Simulation summary

We ran scalar-relativistic Hartree-Fock on a two-atom system of uncharged K and Cr in free space (lowest state found, E(AB) − E(A) − E(B)) (remark: not checked against measurements) and found that its interaction energy (0.5 Å apart) is 915.7 eV, its interaction energy (0.6 Å apart) is 538.8 eV, its interaction energy (0.7 Å apart) is 312.8 eV, its interaction energy (0.8 Å apart) is 188.0 eV, its interaction energy (0.9 Å apart) is 122.0 eV and its interaction energy (1 Å apart) is 83.29 eV.
We ran scalar-relativistic r²SCAN on an isolated pair of neutral Zr and La atoms (lowest electronic state found, relative to the separate atoms) (remark: not checked against measurements) and found that its interaction energy (0.35 Å apart) is 8559.1 eV, its interaction energy (0.4 Å apart) is 5876.4 eV, its interaction energy (0.45 Å apart) is 4218.9 eV, its interaction energy (0.5 Å apart) is 3126.1 eV, its interaction energy (0.6 Å apart) is 1785.2 eV and its interaction energy (0.7 Å apart) is 1034.3 eV.
When a two-atom system of uncharged Na and Ga in free space (lowest state found, E(AB) − E(A) − E(B)) is calculated with scalar-relativistic LDA (remark: not checked against measurements), the interaction energy (0.15 Å apart) is 11341.2 eV, the interaction energy (0.2 Å apart) is 6516.4 eV, the interaction energy (0.25 Å apart) is 4159.9 eV, the interaction energy (0.3 Å apart) is 2725.1 eV, the interaction energy (0.35 Å apart) is 1840.9 eV and the interaction energy (0.4 Å apart) is 1284.2 eV.
We ran scalar-relativistic r²SCAN on a two-atom system of uncharged K and Ba in free space (lowest state found, E(AB) − E(A) − E(B)) (remark: not checked against measurements) and found that its interaction energy (0.6 Å apart) is 1029.6 eV, its interaction energy (0.7 Å apart) is 623.4 eV, its interaction energy (0.8 Å apart) is 403.8 eV, its interaction energy (0.9 Å apart) is 274.5 eV, its interaction energy (1 Å apart) is 190.7 eV and its interaction energy (1.1 Å apart) is 132.1 eV.
When a two-atom system of uncharged Cs and Tl in free space (lowest state found, E(AB) − E(A) − E(B)) is calculated with scalar-relativistic MP2 (remark: not checked against measurements), the interaction energy (0.45 Å apart) is 6563.9 eV, the interaction energy (0.5 Å apart) is 4777.4 eV, the interaction energy (0.6 Å apart) is 2680.2 eV, the interaction energy (0.7 Å apart) is 1563.4 eV, the interaction energy (0.8 Å apart) is 962.0 eV and the interaction energy (0.9 Å apart) is 607.0 eV.
When a two-atom system of uncharged Ar and Fe in free space (lowest state found, E(AB) − E(A) − E(B)) is calculated with scalar-relativistic r²SCAN (remark: not checked against measurements), the interaction energy (1.8 Å apart) is 2.627 eV, the interaction energy (2 Å apart) is 1.162 eV, the interaction energy (2.2 Å apart) is 0.549 eV, the interaction energy (2.4 Å apart) is 0.282 eV, the interaction energy (2.6 Å apart) is 0.155 eV and the interaction energy (2.8 Å apart) is 0.087 eV.
When a two-atom system of uncharged As and Sn in free space (lowest state found, E(AB) − E(A) − E(B)) is calculated with scalar-relativistic MP2 (remark: not checked against measurements), the interaction energy (0.8 Å apart) is 492.0 eV, the interaction energy (0.9 Å apart) is 299.0 eV, the interaction energy (1 Å apart) is 183.2 eV, the interaction energy (1.1 Å apart) is 114.4 eV, the interaction energy (1.2 Å apart) is 72.76 eV and the interaction energy (1.3 Å apart) is 46.67 eV.
We ran scalar-relativistic CCSD(T) on a two-atom system of uncharged B and Cs in free space (lowest state found, E(AB) − E(A) − E(B)) (remark: not checked against measurements) and found that its interaction energy (0.2 Å apart) is 5264.3 eV, its interaction energy (0.25 Å apart) is 3278.0 eV, its interaction energy (0.3 Å apart) is 2165.0 eV, its interaction energy (0.35 Å apart) is 1511.6 eV, its interaction energy (0.4 Å apart) is 1101.1 eV and its interaction energy (0.5 Å apart) is 621.7 eV.
We ran scalar-relativistic CCSD(T) on an isolated pair of neutral Ru and Rh atoms (lowest electronic state found, relative to the separate atoms) (remark: not checked against measurements) and found that its interaction energy (1.5 Å apart) is 11.37 eV and its interaction energy (1.6 Å apart) is 5.443 eV.
We ran scalar-relativistic r²SCAN on an isolated pair of neutral S and Br atoms (lowest electronic state found, relative to the separate atoms) (remark: not checked against measurements) and found that its interaction energy (1.8 Å apart) is -1.118 eV and its interaction energy (2 Å apart) is -2.613 eV.
We ran scalar-relativistic LDA on an isolated pair of neutral P and Br atoms (lowest electronic state found, relative to the separate atoms) (remark: not checked against measurements) and found that its interaction energy (1.1 Å apart) is 63.89 eV, its interaction energy (1.2 Å apart) is 40.74 eV, its interaction energy (1.3 Å apart) is 24.88 eV, its interaction energy (1.4 Å apart) is 14.23 eV, its interaction energy (1.5 Å apart) is 7.206 eV and its interaction energy (1.6 Å apart) is 2.655 eV.
We ran scalar-relativistic LDA on a two-atom system of uncharged N and Ge in free space (lowest state found, E(AB) − E(A) − E(B)) (remark: not checked against measurements) and found that its interaction energy (1.5 Å apart) is -4.552 eV.